First-principles data

According to HSE06, MgCd₄STe₄ in I4̄m2 has a calculated band gap of 1.84 eV.

According to MACE-MPA-0 (machine-learned potential), Sc₄RhLi₂Ga in R3̄m has a stiffness matrix element C44 of 41.12 GPa, a Poisson's ratio (Hill) of 0.227, a speed of sound (longitudinal, polycrystalline) of 5.348 km/s, a transverse wave speed cT in a polycrystalline solid of 3.177 km/s and a ΘD (elastic) of 396.3 K.